Calculated properties

GeBi2Te4, sheet, -0.5% biaxial strain in its plane / r2SCAN meta-GGA (remark: doubtful) / electron affinity 3.92 eV